Crystal; Space group; Method; Result
FeMgO₄Si olivine; -; r2SCAN+U; "square root of the per-axis mean-square displacement (MSD) of Mg at 0 K 0.050 Å; square root of the per-axis mean-square displacement (MSD) of Fe at 0 K 0.042 Å; square root of the per-axis mean-square displacement (MSD) of Si at 0 K 0.040 Å; square root of the per-axis mean-square displacement (MSD) of O at 0 K 0.054 Å"
R-Nb2O5; C2/m; r2SCAN; cv at 298 K 0.491 J/(g K)